compound; symmetry; functional; result; experiment
cubic gallium(III) arsenide; -; HSE06 hybrid DFT; computed electronic band gap 1.45 eV; band gap = 1.42 eV (cubic, direct)
Li3AgPb2Te4 (lithium silver lead telluride); P3m1, #156; r2SCAN+rVV10 with the gap of HSE06, with independent particles; "film extinction coefficient at 365 nm 3.38; optical constant n of the film at a wavelength of 365 nm 3.44"; -
Pt2Ga2O7 (platinum gallium oxide); P2/m, #10; Boltzmann equation in the hybrid HSE06; "ratio of coherences' conductivity κC to total lattice thermal conductivity at 300 K (Boltzmann equation, HSE06) 5.06 %; HSE06 anisotropy ratio (max/min) of the lattice thermal conductivity at 300 K 4; smallest eigenvalue of the HSE06 κl tensor at 300 K 5.34 W/m-K; average frequency-normalised phonon broadening at 300 K at the HSE06 level 1.3 %; average lattice thermal conductivity at 300 K from the Boltzmann transport equation (HSE06) 11.18 W/m-K"; -
ZnSi3P2; Cmc2_1, #36; HSEsol; V/N 19.1 Å^3/atom; -
rhombohedral barium titanium oxide; -; HSE06 hybrid DFT; computed electronic band gap 3.96 eV; BaTiO3 (perovskite, P4mm): band gap = 3.22 eV
NaScTi2O6; R-3; PBE0; net magnetic moment μ 0.00 Bohr magnetons per atom; -
KTa(BO3)2; R-3, #148; r2SCAN meta-GGA; formation enthalpy -2.77 eV atom⁻¹; -
La2Pd11Ga3Th4O10; I4/mmm, #139; r2SCAN meta-GGA; "modulus of rigidity 46 GPa; Young's modulus 125 GPa"; -